DFT results

According to r²SCAN, Sc3Co2Sn7 [Cmmm] has a formation enthalpy of -0.2 eV atom⁻¹.